First-principles data

Task: estimate the HSEsol result for Sr<sub>2</sub>MgP<sub>2</sub> (Cmc2<sub>1</sub>, #36).
Answer: ΔH<sub>f</sub> -1.17 eV/atom

Task: estimate the r2SCAN result for ThCo2B2 (I4/mmm).
Answer: ΔH<sub>f</sub> -0.48 eV/atom

Task: estimate the HSE06 result for LaNbO<sub>3</sub>(TeO<sub>3</sub>) (P-1, #2).
Answer: ΔH<sub>f</sub> -2.51 eV/atom

Q: What does r2SCAN give for Ti<sub>2</sub>TcAl (Fm-3m, #225)?
A: The ΔH<sub>f</sub> is -0.52 eV/atom.

Task: estimate the r2SCAN+rVV10 result for Zr<sub>2</sub>CuSb<sub>3</sub> (P-4m2, #115).
Answer: ΔH<sub>f</sub> -0.55 eV/atom

Task: estimate the r2SCAN+rVV10 result for Cu2InBSe4 (I-4).
Answer: ΔH<sub>f</sub> -0.34 eV/atom

Task: estimate the r2SCAN result for Co<sub>6</sub>InGa<sub>5</sub> (P-3m1, #164).
Answer: ΔH<sub>f</sub> -0.09 eV/atom

Task: estimate the r2SCAN+rVV10 result for Ho<sub>4</sub>GaSe<sub>3</sub> (I4/mmm, #139).
Answer: ΔH<sub>f</sub> -1.79 eV/atom

Q: What does r2SCAN give for Cu<sub>2</sub>MgSiSe<sub>4</sub> (I-42m, #121)?
A: The ΔH<sub>f</sub> is -0.64 eV/atom.

Q: What does r2SCAN give for In11Se16 (P-4m2)?
A: The ΔH<sub>f</sub> is -0.67 eV/atom.

Task: estimate the r2SCAN result for MgAl<sub>2</sub>Te<sub>4</sub> (I-4, #82).
Answer: ΔH<sub>f</sub> -0.72 eV/atom

Task: estimate the HSE06 result for La<sub>3</sub>Cu<sub>3</sub>Sb<sub>4</sub> (I-43d, #220).
Answer: ΔH<sub>f</sub> -1.00 eV/atom

Task: estimate the HSE06 result for Ac<sub>2</sub>Be<sub>2</sub>O<sub>5</sub> (C2/c, #15).
Answer: ΔH<sub>f</sub> -3.16 eV/atom

Q: What does r2SCAN give for Hf<sub>4</sub>MnN<sub>2</sub> (Cmcm, #63)?
A: The ΔH<sub>f</sub> is -1.14 eV/atom.

Q: What does r2SCAN+U give for Sr2NiTeO6 (I4/m)?
A: The ΔH<sub>f</sub> is -2.23 eV/atom.

Task: estimate the HSEsol result for Tb<sub>2</sub>SeS<sub>2</sub> (Pnma, #62).
Answer: ΔH<sub>f</sub> -2.32 eV/atom